First-principles data

orthorhombic Mo₂Sc₂MnO₁₂ (Pbcn, no. 60) was studied in r²SCAN, where its calculated bandgap equals 0.22 eV.
Within r²SCAN, hexagonal ScYGe₃ (P6₃/mmc, no. 194) is found to have a calculated bandgap of 0.00 eV.
Within HSE06, orthorhombic Bi₂SiO₄ (Ccce, no. 68) is found to have a calculated bandgap of 2.00 eV.
tetragonal Mg₂Gd₃Si₃O₁₁N (I-4, no. 82) was studied in HSE06, where its calculated bandgap equals 3.61 eV.
monoclinic Lu₁₆Zr₁₅O₅₅PN (Pm, no. 6) was studied in r²SCAN, where its calculated bandgap equals 3.86 eV.
monoclinic Ba₁₁As₄Se₅ (C2, no. 5) was studied in r²SCAN, where its calculated bandgap equals 1.46 eV.
trigonal SnSbTeSeI (P321, no. 150) was studied in HSE06, where its calculated bandgap equals 0.89 eV.
Within HSE06, trigonal TiGeSiO₆ (P321, no. 150) is found to have a calculated bandgap of 4.19 eV.
rhombohedral CdNdAsO (R-3m, no. 166) was studied in HSE06 (remark: 4f levels left out), where its calculated bandgap equals 1.39 eV.
Within HSE06, rhombohedral Pb₂Ca₇Ge₇F₄₈ (R3, no. 146) is found to have a calculated bandgap of 5.00 eV.
Within HSE06, ThS2 (P-3m1) is found to have a calculated bandgap of 3.79 eV.
Within DD-r2SCANH with spin-orbit coupling, Ca2MgWO6 (P21/c) is found to have a calculated bandgap of 5.78 eV.
Within HSE06, tetragonal BeNaN (P4/nmm, no. 129) is found to have a calculated bandgap of 3.01 eV.
Within r²SCAN, hexagonal Ni₂La₂Br (P-6m2, no. 187) is found to have a calculated bandgap of 0.00 eV.
Within HSE06, K17CuC18O18N18 (C2) is found to have a calculated bandgap of 5.17 eV.
orthorhombic Bi₂Sr₂O₇ (Imma, no. 74) was studied in HSE06, where its calculated bandgap equals 1.80 eV.